Simulation summary

At the DFT (r2SCAN) level, Li2ZnSiC2 (No. 122) shows a D_calc of 3.90 g/cm3, an E_compound − E_competing phases of 235 meV atom⁻¹ and a cohesive energy of 4.06 eV per atom.
In experiments on Y2Ti2O7 (Fd-3m), the density is 5.03 g/cm³ (pyrochlore, directly measured density). According to DFT (PBEsol), pyrochlore Y2Ti2O7 has a D_calc of 5.05 g/cm3 and an E_compound − E_competing phases of 17 meV atom⁻¹.
At the BEEF-vdW level, Ba2Pd9Hg (P-6m2) shows a D_calc of 9.38 g/cm3 and a DOS at E_F of 1.03 per eV per atom.
In experiments on Mn (I-43m), the density is 7.43 g/cm³ and the cohesive energy is 283.3 kJ/mol (enthalpy of atomisation). According to DFT (r2SCAN), Mn (No. 217) has a D_calc of 6.38 g/cm3, an E_compound − E_competing phases of 119 meV atom⁻¹, a cohesive energy of 3.11 eV per atom and a DOS at E_F of 0.92 per eV per atom.
At the DFT (PBEsol) level, KSr2VO5 (I4/mcm) shows a D_calc of 4.20 g/cm3 and an E_compound − E_competing phases of 90 meV atom⁻¹.
According to DFT (r2SCAN), Mn5FeCr6N12 (No. 8) has a D_calc of 6.12 g/cm3, an E_compound − E_competing phases of 72 meV atom⁻¹, a cohesive energy of 4.75 eV per atom and a DOS at E_F of 0.31 per eV per atom.
According to r2SCANh, MgAgAs-type DyPdSb has a D_calc of 9.26 g/cm3 and an E_compound − E_competing phases of -172 meV atom⁻¹.
At the r2SCAN+rVV10 level, CdSe2 (Pnnm) shows a D_calc of 5.97 g/cm3, an E_compound − E_competing phases of 58 meV atom⁻¹ and a cohesive energy of 2.67 eV per atom.
At the DFT (r2SCAN) level, Sr2Pa3Hf5N10 (No. 12) (spin polarization neglected) shows a D_calc of 11.67 g/cm3, a cohesive energy of 6.84 eV per atom and a DOS at E_F of 0.356 per eV per atom.
According to DFT (r2SCAN), CaY2O4 (Fd-3m) has a D_calc of 4.23 g/cm3, an E_compound − E_competing phases of 56 meV atom⁻¹ and a cohesive energy of 6.72 eV per atom.
In experiments on MoSe2 (P63/mmc), the density is 6.9 g/cm³ (hexagonal, 298 K) and the cohesive energy is 4.55 eV per atom (heats of formation). At the DFT (r2SCAN) level, 2H-MoSe2 shows a D_calc of 6.47 g/cm3, an E_compound − E_competing phases of -239 meV atom⁻¹ and a cohesive energy of 4.31 eV per atom.
At the DFT (r2SCAN) level, Ir5Al4Si2 (No. 164) shows a D_calc of 12.18 g/cm3, an E_compound − E_competing phases of 69 meV atom⁻¹, a cohesive energy of 6.24 eV per atom and a DOS at E_F of 0.10 per eV per atom.
At the DFT (r2SCAN) level, KIn6As5Te2 (No. 115) shows a D_calc of 5.23 g/cm3, an E_compound − E_competing phases of 16 meV atom⁻¹ and a cohesive energy of 2.95 eV per atom.
As measured, GeSe2 (amorphous) has a density of 4.22 g/cm³. As measured, GeSe2 (phase not stated) has a cohesive energy of 3.14 eV per atom (heats of formation). According to r2SCAN+rVV10, GeSe2 (I212121) has a D_calc of 4.87 g/cm3, an E_compound − E_competing phases of 29 meV atom⁻¹ and a cohesive energy of 3.43 eV per atom.
According to r2SCAN+U, Sr3Ca2V3O13 (No. 2) has a D_calc of 3.86 g/cm3 and an E_compound − E_competing phases of 12 meV atom⁻¹.
According to DFT (r2SCAN), Ti2TaRe2Ag2 (No. 139) has a D_calc of 12.77 g/cm3, a cohesive energy of 5.75 eV per atom and a DOS at E_F of 0.308 per eV per atom.
According to r2SCAN+U, SrLa2O4 (No. 166) has a D_calc of 6.04 g/cm3 and an E_compound − E_competing phases of 22 meV atom⁻¹.
At the r2SCAN+rVV10 level, Hg6SiAs2S2F6 (No. 160) shows a D_calc of 7.75 g/cm3 and a cohesive energy of 3.06 eV per atom.
According to DFT (r2SCAN), MgHf3C2 (No. 194) has a D_calc of 9.86 g/cm3, an E_compound − E_competing phases of 27 meV atom⁻¹, a cohesive energy of 6.75 eV per atom and a DOS at E_F of 0.31 per eV per atom.
According to DFT (r2SCAN), Sr3Si4Se (No. 62) has a D_calc of 3.43 g/cm3, an E_compound − E_competing phases of 47 meV atom⁻¹ and a cohesive energy of 4.19 eV per atom.
According to DFT (r2SCAN), Sr2CaTi3Si3 (No. 193) has a D_calc of 3.36 g/cm3, an E_compound − E_competing phases of 537 meV atom⁻¹, a cohesive energy of 3.85 eV per atom and a DOS at E_F of 0.09 per eV per atom.
According to r2SCAN+rVV10, Cs7O2Te (No. 139) has a D_calc of 3.62 g/cm3, an E_compound − E_competing phases of 50 meV atom⁻¹, a cohesive energy of 2.45 eV per atom and a DOS at E_F of 0.15 per eV per atom.
According to r2SCAN+rVV10, chalcopyrite In0.5Ga0.5Sb has a D_calc of 5.66 g/cm3, an E_compound − E_competing phases of 5 meV atom⁻¹ and a cohesive energy of 3.02 eV per atom.
According to DFT (r2SCAN), Hg4Ir4O13 (No. 216) has a D_calc of 11.23 g/cm3, an E_compound − E_competing phases of 45 meV atom⁻¹, a cohesive energy of 3.88 eV per atom and a DOS at E_F of 0.37 per eV per atom.